DFT results

Li₂GeO₃ (Cmc2₁, orthorhombic), -0.5% biaxial strain in the (010) plane by rigid-ion Morse (force field) (remark: without LO-TO splitting) => highest phonon wavenumber at q = 0 (without LO–TO splitting) 914 cm^-1